crystal; space group; system; functional; result
Mg2Sn2GeO8; C2/m; (100) surface, 5.0 Å film; r2SCAN+rVV10; calculated VBM–CBM gap 3.54 eV
InAlPSb; Cc; (010) surface, 12.7 Å film; PBEsol+D3(BJ); ionization energy 4.90 eV
Fe2P2O7 (010) surface; C2/m; film thickness 4.0 Å; optPBE-vdW; E_vac − E_CBM 4.58 eV
K2AgAuS2 (010) surface; C2/m; film thickness 12.6 Å; hybrid DFT (HSE06); calculated VBM–CBM gap 3.01 eV